Simulation summary

r²SCAN+rVV10 run on α-cristobalite SiO2(101) with 4.9 Q3 silanols (single Si-OH) per nm², reaction O-H* + SiMe2(NMe2)2 → O-SiMe(NMe2)2* + CH4 (first ligand exchange), 1.63 nm² cell (remark: not checked against measurements) finished: reactant adsorption energy (negative if bound) = -0.98 eV, energy of reaction between isolated reactants and isolated products = -1.97 eV, E_rxn at the most stable site found (separated products vs. separated reactants) = -2.10 eV, reaction energy excluding product desorption (separated reactants to adsorbed products) = -2.14 eV, desorption energy of the gaseous product = 0.18 eV
rev-vdW-DF2//r²SCAN+rVV10 run on fluorine-terminated Si(001)-2×1 surface, reaction H2(g) + F* → H* + HF(g) (exchange with a surface group; the two bonds swap partners) at a surface Si atom, 2.36 nm² cell (remark: not checked against measurements) finished: reactant adsorption energy (negative if bound) = -0.06 eV, energy of reaction between isolated reactants and isolated products = 0.89 eV, reaction energy excluding product desorption (separated reactants to adsorbed products) = 0.57 eV, desorption energy of the gaseous product = 0.32 eV